Q: What does TPSS give for GaAl4Sb5 (Imm2) (remark: doubtful: it includes the strain energy of another functional's geometry)?
A: The energy of formation is -0.1 eV per atom.

Task: estimate the MACE-MPA-0 (machine-learned potential) result for ScVSi4 (F222, No. 22).
Answer: energy of formation -0.4 eV per atom

Task: estimate the SevenNet-l3i5 (machine-learned potential) result for NbMoV2S8 (Pmmm, No. 47).
Answer: energy of formation -0.6 eV per atom

Task: estimate the vdW-DF2 result for GST124 (GeSb2Te4) (R3m, No. 160).
Answer: energy of formation -0.1 eV per atom
Measurements on GeSb2Te4 (phase not stated) find a formation enthalpy of -92 kJ/mol.